Simulation summary

Q: What does PBEsol ΔSCF on r2SCAN+rVV10 geometries give for a C atom (bonded to H and 2 C; one of 5 alike) of intact adsorbed PhSH on dried amorphous SiO2, with strained, exposed Si and 1.4 free OH per nm² (coverage 0.69 per nm²) (remark: its lab check passed, but had no case like this; one small patch, and a learned potential made the glass; the surface is metastable, as it has a lower form)?
A: The BE(C 1s) relative to E_vac of the surface prior to adsorption (single-line experimental calibration) is 290.80 eV.

Task: estimate the RPBE ΔSCF on r2SCAN+rVV10 geometries result for a C atom (bonded to H, 2 C and Co, and to Ru of the surface) of intact adsorbed CoCp2 on Ru(0001), with a quarter layer of O in hcp hollows (2×2) (coverage 0.99 per nm²) (remark: its lab check passed, but had no case like this).
Answer: E_B(C 1s) (E_F = 0, calibrated to one experimental line) 284.90 eV

Task: estimate the RPBE ΔSCF on r2SCAN+rVV10 geometries result for a C atom (bonded to O and 2 C; one of 2 alike) of intact adsorbed acetylacetone (enol) on O-covered Mo(110) (0.50 ML, threefold sites, 2×1) (coverage 0.89 per nm²) (remark: its lab check passed, but had no case like this; at best metastable, as a reacted form is lower).
Answer: E_B(C 1s) (E_F = 0, calibrated to one experimental line) 285.80 eV